Calculated properties

Task: estimate the PET-OMat-S (machine-learned potential) result for Al2NP (space group Pmc2_1, orthorhombic) (-1% biaxial strain in the (010) plane).
Answer: energy relative to the unstrained structure 2.019 meV/atom and average in-plane stress (tensile positive) -2.144 GPa

Q: What does PET-MAD-S 1.6 (machine-learned potential) give for orthorhombic PtSi (space group Pnma, orthorhombic) (+2.25% shear strain between [010] and [100])?
A: The energy relative to the unstrained structure is 0.772 meV/atom and the shear stress is 0.705 GPa.

Task: estimate the DFT (r2SCAN) result for delafossite AgAlO2 (space group R-3m, rhombohedral) (+1.5% shear strain between [0001] and [11-20]).
Answer: energy relative to the unstrained structure 0.134 meV/atom and shear stress 0.263 GPa

Q: What does DFT (PBEsol) give for RbCu2VS4 (space group Ama2) (+6.75% shear strain between [100] and [010])?
A: The energy relative to the unstrained structure is 1.573 meV/atom and the shear stress is 0.361 GPa.

Task: estimate the PET-MAD-S 1.6 (machine-learned potential) result for AlBN2 (space group P-4m2, tetragonal) (+1.5% biaxial strain in the (110) plane, other dimensions held).
Answer: energy relative to the unstrained structure 7.050 meV/atom and average in-plane stress (tensile positive) 9.079 GPa

Task: estimate the DFT (PBEsol) result for calcite-type GaBO3 (+1.6% uniaxial strain along [0001]).
Answer: energy relative to the unstrained structure 1.494 meV/atom and applied uniaxial stress (σ > 0 for tension) 3.663 GPa

Task: estimate the DFT (PBEsol) result for CsK3AuCl3 (space group Pm-3m, cubic) (-1.5% biaxial strain in the (111) plane).
Answer: energy relative to the unstrained structure 0.983 meV/atom and average in-plane stress (tensile positive) -0.300 GPa

Task: estimate the PET-MAD-S 1.6 (machine-learned potential) result for YSeO3F (space group P2_1/m, monoclinic) (+1.5% uniaxial strain along [100], other dimensions held).
Answer: energy relative to the unstrained structure 1.808 meV/atom and applied uniaxial stress (σ > 0 for tension) 2.237 GPa